First-principles data

| Compound | Symmetry | Case | Method | Remark | Result |
|---|---|---|---|---|---|
| second transition state in Si-O bond breaking of Si(OH)F2-OSiH3 (a SiO2 cluster) by H3O⁺-driven acid hydrolysis in water | - | 2 further explicit waters, etchant at 1 mol/L, associative path; at this point: H transfer | B3LYP-D4/C-PCM | - | d(Si–O) for the bond to the leaving group 1.801 Å; imaginary frequency (absolute value) 160 1/cm |
| MoP | P-6m2 | WC-type, (0001)[2-1-10] shear, other stress components relaxed | RPBE | - | true shear stress τ at γ = 1.4% 2.25 GPa; true shear stress τ at γ = 3.5% 5.56 GPa; true shear stress τ at γ = 7% 10.8 GPa; true shear stress τ at γ = 10.5% 15.4 GPa; true shear stress τ at γ = 14% 19.1 GPa; true shear stress τ at γ = 17.5% 22.0 GPa |
| amorphous In-Zn oxide (In:Zn = 1:2) | - | O atom (bonded to 4 Zn; 4.00 Å from the defect) at interstitial H (charge -1; as a hydroxyl; nearest metals In at 2.4 Å, Zn at 2.5 Å, Zn at 2.5 Å, In at 2.6 Å and Zn at 3.4 Å) | HSE06 on r2SCAN geometries | such values missed their lab check; a learned potential made the glass; it may ionize in a larger cell; metals trap two of the electrons, and in HSE06 such forms are almost never as stable as charge +1 | nuclear quadrupole coupling constant C_Q of ¹⁷O 2.63 MHz |
| initially bare ZrN(100) after substitution of 9.5 N/nm² by O | - | in-plane supercell area: 0.84 nm2 | rev-vdW-DF2//r2SCAN+rVV10 | - | φ 3.92 eV; Δφ vs. the unmodified surface 1.19 eV |
| clean (111) surface of palladium | - | surface Pd atom (bonded to 9 Pd, and to N of the adsorbate; 0.3 Å above the adsorbate-free surface's top heavy atom; one of 3 alike) beside intact adsorbed HfCp(NMe2)3, at a coverage of 0.95/nm² | r2SCAN on r2SCAN+rVV10 geometries | - | ground-state q_Bader(Pd) 0.02 e; Bader charge on core-ionised Pd, counting the hole's positive charge 0.20 e |
| (001) silicon with Hf0.5Zr0.5O2 over an interlayer of SiO2 | - | Hf atom (bonded to 5 O at 1.98 to 2.48 Å; 1.9 Å from the defect's centre; 0.8 Å into the amorphous SiO2 from the SiO2/Hf0.5Zr0.5O2 interface nearest the channel's lower face) at an O vacancy (charge 0; 0.1 Å into the amorphous SiO2 from the SiO2/Hf0.5Zr0.5O2 interface nearest the channel's lower face) in a stack | r2SCAN ΔSCF on HSE06 geometries | atoms' shifts narrowly missed their lab check; one small model of the interface; without the defect, a final state kept from drawing electrons into an empty level; a final state kept from drawing electrons into an empty level; the frozen core made Hf's shifts 21% too large in test molecules | ΔE_B(Hf 4f) relative to the same atom in the defect-free system -1.14 eV |
| vacant Si site near the boundary between Al2O3 and a Si(001) substrate | - | 0.4 Å into the Si from interface 2, the lower (001) face of Si against Al2O3, at a site bonded to 2 O + 2 Si | HISS | one site in one model; includes a wider rearrangement of the stack; the carrier is trapped on other atoms nearby; its rebonding leaves an atom further out short of a bond; not converged with the cell's size; the same calculation in HSE06 missed its lab check | Hubbard U of the defect level, U_eff, with q = +1 as the middle charge state 0.31 eV; Hubbard U of the defect level, U_eff, with q = 0 as the middle charge state 0.66 eV |
| zinc-blende BN | - | iron at the boron position (Fe_B), total spin moment of 4 μB in the +1 charge state and 5 μB in the 0 charge state, with a metastable structure in the +1 charge state | r2SCAN meta-GGA | a lower electronic state was found; such barriers missed their lab check, and real ones can be far lower | nonradiative hole capture barrier in the Marcus approximation, charge state 0 before capture 0.00 eV |